DFT results

amorphous InGaZnO4 (cooled at 3 K/ps), O atom (bonded to 2 In and 1 Ga; 3.98 Å from the defect) at an O vacancy (charge +2; the missing O was bonded to 2 Ga and 1 Zn; nearest metals Ga at 1.9 Å, Zn at 1.9 Å, Ga at 2.0 Å, Zn at 3.2 Å and Zn at 3.3 Å)
functional: r²SCAN
remark: such values missed their lab check; a learned potential made the glass
¹⁷O quadrupolar coupling constant C_Q: 4.64 MHz
EFG asymmetry parameter η: 0.77